At the PBEsol level, SnTiScN (P-6m2) shows a lowest zone-center optical phonon frequency (negative if imaginary) of 67.22 cm-1, an ab-plane electron-phonon resistivity at room temperature of 16.72 micro-ohm cm, a phonon-limited resistivity along the c axis at room temperature of 157.7 micro-ohm cm, a λ_e-ph of 0.400 and an electron MFP at room temperature of 6.191 nm.
At the r2SCAN level, NiCu2W (P4/mmm) (at the lattice parameters of WRu2Ni) shows a lowest zone-center optical phonon frequency (negative if imaginary) of 109.8 cm-1.